Calculated properties

Crystal  Space group  Case  Functional  Remark  Result  experiment
Sc₄NiCu₃  P4/mmm  neutral point defect Vac_{Sc} (8-fold site), 32-atom simulation cell  DFT-PBEsol  -  near-Fermi-level density of states (DOS, window half-width ≈ 0.4 eV) 0.778 states/eV per atom  -
TaNbO₅  C2  neutral point defect Vac_{Nb}, 28-atom simulation cell  DFT (r2SCAN)  -  total magnetic moment per cell 1 μ_B; maximum atom-resolved spin moment 0.430 μ_B  -
TaZn8  I4/mmm  (110) surface, 11.6 Å film  DFT (r2SCAN)  -  work function 4.29 eV  -
Ni₅ZnP  P4/mmm  -  DFT (r2SCAN)  -  near-Fermi-level density of states (DOS, window half-width ≈ 0.4 eV) 0.912 states/eV per atom  -
SrMgPt₂Zn  I4̄m2  -  DFT-PBEsol  -  near-Fermi-level density of states (DOS, window half-width ≈ 0.2 eV) 0.369 states/eV per atom; isotropic shear modulus μ (Hill approximation) 29.67 GPa; polycrystalline Young's modulus (Hill) 79.98 GPa; elastic stiffness constant C11 113.7 GPa; elastic stiffness constant C12 58.84 GPa; elastic stiffness constant C13 79.88 GPa  -
Rb₂CoF₆  Fm3̄m  -  rSCAN  -  maximum atom-resolved spin moment 3.449 μ_B  -
HfNb₂Zr₃GeSi₂  Amm2  -  AM05  doubtful: it includes the strain energy of another functional's geometry  E_f -0.59 eV per atom  -
KNaH2  P4/mmm  -  r²SCAN+D3(BJ)  -  isotropic shear modulus μ (Hill approximation) 15.34 GPa; polycrystalline Young's modulus (Hill) 36.39 GPa; energy of mixing ΔE_mix (reference states: KH and NaH, both in space group Fm3̄m) 60.76 meV atom⁻¹; νH 0.186; longitudinal acoustic velocity (polycrystalline average) 5.183 km s⁻¹; vt (polycrystal) 3.219 km s⁻¹  -
K₂TiS₃  C2/c  neutral point defect Vac_{S} (3-fold site), relative to the pure elements, supercell of 24 atoms  DFT (r2SCAN)  -  defect formation energy 3.37 eV  -
frankdicksonite (barium fluoride)  -  -  hybrid DFT (HSE06)  -  calculated lowest direct bandgap 8.843 eV  smallest direct gap = 11.0 eV (fluorite, single crystal, Γ15-Γ1 interband transition, above exciton peak, reflection spectra)
RuO₂ (ruthenium(IV) oxide)  Pa3̄  point defect Ni_{Ru}, 1-in-16 replacement  DFT (r2SCAN)  -  substitution energy 1.00 eV  -
Ca4FeO5  I4/m  -  DFT (r2SCAN)  -  volume per atom 12.9 Å^3/atom  -